Computed values

formula	system	functional	remark	result
diamond-structure Si (Fd-3m) in which Se replaces 1.56% of the atoms (N_Se = 7.7×10²⁰ cm⁻³)	periodically repeated neutral dopants, lattice constants fixed at the undoped r2SCAN values, no SOC	HSE06 on r2SCAN geometries	not checked against measurements; its carriers are neither clearly free nor bound	valence-band shift ΔE_v relative to the undoped crystal, aligned at the host cores -0.090 eV; spectral weight P_Km(k) of the valence band edge state 97 %; Se character at the top of the valence band 1.8 %
P-4m2 GaAlAs2 with 6.8×10²⁰ Mg atoms/cm³ occupying 6.25% of the Ga positions	ordered alloy supercell, periodic charge-neutral doping, pristine r2SCAN lattice constants, SOC not included	HSE06 on r2SCAN geometries	not checked against measurements	valence-band shift ΔE_v relative to the undoped crystal, aligned at the host cores 0.080 eV; spectral weight P_Km(k) of the valence band edge state 97 %; Mg character at the top of the valence band 0.5 %; shift of the conduction band minimum on doping, referenced to the host atomic cores 0.075 eV; CBM spectral weight 85 %; proportion of the CBM wavefunction residing on Mg 0.1 %
HfS2 (P-3m1) with 4.17% of the Hf sites occupied by Ta (6.2×10²⁰ cm⁻³)	3D bulk layered phase, charge-neutral ordered dopants, undoped r2SCAN+rVV10 cell, -3m dopant site, no spin-orbit	r2SCAN on r2SCAN+rVV10 geometries	not checked against measurements; another form is close in energy, and other methods may prefer it; its carriers are neither clearly free nor bound	valence-band shift ΔE_v relative to the undoped crystal, aligned at the host cores -0.013 eV; spectral weight P_Km(k) of the valence band edge state 100 %; Ta character at the top of the valence band 0.1 %; minority-minus-majority spin splitting of the valence band maximum (VBM) 0.005 eV
R3m InGaZnO4 with 11.1% of the Ga atoms replaced by V (1.4×10²¹ cm⁻³)	crystal with separate Ga and Zn layers, neutral dopants in a periodic supercell, undoped r2SCAN lattice parameters, C_s site symmetry, without SOC	TASK on r2SCAN geometries	not checked against measurements; another form is close in energy, and other methods may prefer it	valence-band shift ΔE_v relative to the undoped crystal, aligned at the host cores 0.041 eV; spectral weight P_Km(k) of the valence band edge state 96 %; V character at the top of the valence band 0.6 %; minority-minus-majority spin splitting of the valence band maximum (VBM) 0.017 eV; shift of the conduction band minimum on doping, referenced to the host atomic cores 0.123 eV; CBM spectral weight 97 %
F-43m ZnTe containing 2.8×10²⁰ cm⁻³ of I_Te defects (1.56% of Te sites)	periodically arranged neutral impurities, cell dimensions from r2SCAN+rVV10 for the undoped crystal, no spin-orbit interaction	LAK on r2SCAN geometries	not checked against measurements	valence-band shift ΔE_v relative to the undoped crystal, aligned at the host cores -0.025 eV; spectral weight P_Km(k) of the valence band edge state 98 %; I character at the top of the valence band 0.3 %; shift of the conduction band minimum on doping, referenced to the host atomic cores -0.045 eV; CBM spectral weight 96 %; proportion of the CBM wavefunction residing on I 1.3 %
hexagonal 2H-MoSe2 (P63/mmc) with Se sites 2.08% occupied by Br (6.7×10²⁰ dopants/cm³)	non-SOC calculation, bulk layered phase, ordered array of charge-neutral dopants, undoped lattice constants from r2SCAN+rVV10	TASK on r2SCAN+rVV10 geometries	not checked against measurements; its carriers are neither clearly free nor bound	valence-band shift ΔE_v relative to the undoped crystal, aligned at the host cores -0.020 eV; spectral weight P_Km(k) of the valence band edge state 99 %; Br character at the top of the valence band 0.2 %; minority-minus-majority spin splitting of the valence band maximum (VBM) 0.036 eV
F-43m AlSb containing 5.4×10²⁰ cm⁻³ of Si_Al defects (3.12% of Al sites)	periodically arranged neutral impurities, cell dimensions from r2SCAN+rVV10 for the undoped crystal, no spin-orbit interaction	r²SCAN	not checked against measurements; its carriers are neither clearly free nor bound	valence-band shift ΔE_v relative to the undoped crystal, aligned at the host cores -0.023 eV; spectral weight P_Km(k) of the valence band edge state 100 %; Si character at the top of the valence band 0.4 %
R3m InGaZnO4 with 11.1% of the In atoms replaced by Sc (1.4×10²¹ cm⁻³)	Ga and Zn ordered into separate layers, periodic impurities in the neutral charge state, lattice vectors from r2SCAN before doping, SOC off	HSE06 on r2SCAN geometries	not checked against measurements	valence-band shift ΔE_v relative to the undoped crystal, aligned at the host cores 0.002 eV; spectral weight P_Km(k) of the valence band edge state 99 %; Sc character at the top of the valence band 0.1 %; shift of the conduction band minimum on doping, referenced to the host atomic cores 0.126 eV; CBM spectral weight 98 %; proportion of the CBM wavefunction residing on Sc 0.8 %